Calculated properties

Calculations on an adlayer of CN on Ir(100) (1.19 nm² cell) with rev-vdW-DF2 yield an integral formation energy per adsorbate at 10.1 nm⁻² coverage, vs. CH₄(g), NH₃(g) and H₂(g) of 2.45 eV, an integral formation energy per adsorbate at 11.8 nm⁻² coverage, vs. CH₄(g), NH₃(g) and H₂(g) of 2.76 eV and an integral formation energy per adsorbate at 13.4 nm⁻² coverage, vs. CH₄(g), NH₃(g) and H₂(g) of 2.97 eV.

Calculations on an adlayer of atomic C on Al-terminated Ni2Al3(10-11) (1.21 nm² cell) with optB88-vdW//rev-vdW-DF2 (remark: not checked against measurements; the surface itself rearranges; lies above a mixture of thinner and denser layers in rev-vdW-DF2) yield an E_form per adsorbate (mean, 5.8 nm⁻², reference states CH₄(g), H₂(g)) of 1.72 eV and an E_form per adsorbate (mean, 8.3 nm⁻², reference states CH₄(g), H₂(g)) of 1.85 eV.

Calculations on MeC(NMe)2 adsorbed on the Al/Ru-terminated RuAl(110) surface (1.01 nm² cell, Me-amd: N,N'-dimethylacetamidinate) with RPBE//rev-vdW-DF2 (remark: not checked against measurements) yield an integral formation energy per adsorbate at 1.0 nm⁻² coverage, vs. CH₄(g), NH₃(g) and H₂(g) of 4.84 eV, an integral formation energy per adsorbate at 2.0 nm⁻² coverage, vs. CH₄(g), NH₃(g) and H₂(g) of 4.89 eV, an integral formation energy per adsorbate at 3.0 nm⁻² coverage, vs. CH₄(g), NH₃(g) and H₂(g) of 5.31 eV and an integral formation energy per adsorbate at 3.9 nm⁻² coverage, vs. CH₄(g), NH₃(g) and H₂(g) of 5.86 eV.

With r²SCAN+rVV10//rev-vdW-DF2, we obtain for an adlayer of CH3CH(CH2)CH3 on Al/Cu-terminated η2-CuAl(001) (axes b < c < a) (1.23 nm² cell) (remark: not checked against measurements) an E_form per adsorbate (mean, 5.7 nm⁻², reference states CH₄(g), H₂(g)) of 2.71 eV.

Calculations on an adlayer of atomic N on Si/Ti-terminated Ti5Si3(0001) (1.44 nm² cell) with rev-vdW-DF2 (remark: not checked against measurements; the program warned about an electronic state) yield a mean reaction energy per adsorbate for forming the adlayer from N₂(g), at 0.7 nm⁻² of -4.34 eV.